First-principles data

GaPd4Ca2As3 in P-4m2; r2SCAN meta-GGA; ρ × λ (worst axis) 20.0 ×10⁻¹⁶ Ω m²
Sr2CaZnN in P4/mmm; r2SCAN+rVV10; ρ × λ (worst axis) 60.2 ×10⁻¹⁶ Ω m²
Bi4As3S in Pm; r2SCAN+rVV10; ρ × λ (worst axis) 30.8 ×10⁻¹⁶ Ω m²
BiPd3Ca in Imma; r2SCAN meta-GGA; ρ × λ (worst axis) 31.6 ×10⁻¹⁶ Ω m²
Ag3GeBr2F6 in C2/m; r2SCAN meta-GGA; ρ × λ (worst axis) 90.7 ×10⁻¹⁶ Ω m²; spin polarization of the current -32 %
In4Ag3Cu2 in C2/m; r2SCAN meta-GGA; ρ × λ (worst axis) 16.7 ×10⁻¹⁶ Ω m²
Bi2FeSc8 in Immm; r2SCAN meta-GGA; ρ × λ (worst axis) 41.9 ×10⁻¹⁶ Ω m²
AlY5Te4 in I4/m; r2SCAN+rVV10; ρ × λ (worst axis) 28.9 ×10⁻¹⁶ Ω m²
Zn9Rh2La3 in Immm; r2SCAN meta-GGA; ρ × λ (worst axis) 29.3 ×10⁻¹⁶ Ω m²
In3Ni2 in P-3m1; r2SCAN meta-GGA; ρ × λ (worst axis) 20.2 ×10⁻¹⁶ Ω m²
MgAuZn in Cmcm; r2SCAN meta-GGA; ρ × λ (worst axis) 16.8 ×10⁻¹⁶ Ω m²
SrRuSn4 in I4/mcm; r2SCAN meta-GGA; ρ × λ (worst axis) 70.2 ×10⁻¹⁶ Ω m²